DFT results

Compound & Symmetry & Theory & γ$_{surf}$ [J m⁻²] \\
\hline
Ga$_{2}$Al$_{5}$IrO$_{12}$(0001) slab & R3, rhombohedral & DFT-r2SCAN & 1.29 \\